Ga3Ir2Y [Cmcm] | r2SCAN | L* 77 | a* value 0.00 | CIELAB yellow-blue coordinate b* 11 | chroma C* 11
MgMn2Ni9 [P4/mmm] | r2SCAN | L* 83 | a* value -1 | CIELAB yellow-blue coordinate b* 3 | chroma C* 3
Al2Au8Si [Immm] | r2SCAN | L* 84 | a* value 1 | CIELAB yellow-blue coordinate b* 2 | chroma C* 2
In5NiY3 [P-62m] | r2SCAN | L* 75 | a* value 2 | CIELAB yellow-blue coordinate b* -2 | chroma C* 3
Bi4Pd3Sr2 [I4/mmm] | r2SCAN+rVV10 | L* 75 | a* value 8 | CIELAB yellow-blue coordinate b* 17 | chroma C* 18
MgPtSe2 [Immm] | r2SCAN+rVV10 | L* 68 | a* value -5 | CIELAB yellow-blue coordinate b* -3 | chroma C* 6
Cu2MnNi [I4/mmm] | r2SCAN | L* 80 | a* value 0.00 | CIELAB yellow-blue coordinate b* 0.00 | chroma C* 0.00
InNY3 [Pm-3m] | r2SCAN | L* 77 | a* value 4 | CIELAB yellow-blue coordinate b* 0.00 | chroma C* 4